Computed values

The (11-20) surface of IrCo4Ni3 (P3m1) (5.1 Å film) was studied in PBEsol, where its mean density of states in a window of roughly ±0.2 eV centred on E$_F$ equals 1.497 states/eV per atom, its near-E$_F$ spin polarization equals -57.27 % and its maximum atom-resolved spin moment equals 1.919 μ_B.